| formula | symmetry | system | experiment | method | result |
|---|---|---|---|---|---|
| L12 PdCu3 | Pm-3m | +2% biaxial strain in the (001) plane | - | WC+SOC | electronic density of states near the Fermi level (within about 0.2 eV) 0.368 states/eV per atom |
| WMo | Cmmm | +0.8% uniaxial strain along [001] | - | TPSS | electronic density of states near the Fermi level (within about 0.2 eV) 0.538 states/eV per atom; mean Fermi speed 7.679 10⁵ m/s |
| MnNi2Sb | P63/mmc, no. 194 | - | - | r²SCAN | electronic density of states near the Fermi level (within about 0.2 eV) 0.379 states/eV per atom; electron spin polarization in an energy window around EF 16.60 %; maximum site-projected spin moment 3.951 μB |
| Co2PdNiGe4 | Pm | +1.5% biaxial strain in the (001) plane, other dimensions held | - | r²SCAN | electronic density of states near the Fermi level (within about 0.2 eV) 0.390 states/eV per atom |
| Nb2CSn MAX phase | P63/mmc, no. 194 | - | - | r²SCAN | electronic density of states near the Fermi level (within about 0.2 eV) 0.415 states/eV per atom |
| SrMnSi | P4/nmm, no. 129 | - | - | r²SCAN | electronic density of states near the Fermi level (within about 0.2 eV) 0.518 states/eV per atom; electron spin polarization in an energy window around EF -31.69 %; maximum site-projected spin moment 2.544 μB |
| AgPt3 | Pm-3m, no. 221 | lattice parameters set to AgAl3 values | - | r²SCAN+rVV10 | electronic density of states near the Fermi level (within about 0.2 eV) 0.919 states/eV per atom |
| CoFe | Cmmm, no. 65 | uniaxial [001] strain of +1% | unstrained CoFe (Pm-3m): ordered moment = 2.9 μB (for Fe) | vdW-DF | electronic density of states near the Fermi level (within about 0.2 eV) 0.859 states/eV per atom; mean Fermi speed 3.576 10⁵ m/s; electron spin polarization in an energy window around EF -65.95 %; maximum site-projected spin moment 2.564 μB |
| Ti4Al2CN | P-3m1, no. 164 | - | - | SCAN | electronic density of states near the Fermi level (within about 0.2 eV) 0.423 states/eV per atom |
| LaPdGa2 | Cmmm, no. 65 | external pressure of 9 GPa | - | r²SCAN | electronic density of states near the Fermi level (within about 0.2 eV) 0.547 states/eV per atom |
| As3Al2N2P3 | R3m | at 2.5 GPa | - | LAK | electronic density of states near the Fermi level (within about 0.2 eV) 0.150 states/eV per atom |
| Ca3In | Fm-3m, no. 225 | (111) in-plane biaxial strain of +1.5% | - | r²SCAN | electronic density of states near the Fermi level (within about 0.2 eV) 0.655 states/eV per atom; mean Fermi speed 4.384 10⁵ m/s; ΔE vs. the undeformed cell 3.061 meV atom⁻¹; average in-plane normal stress (+ tensile, − compressive) 0.954 GPa |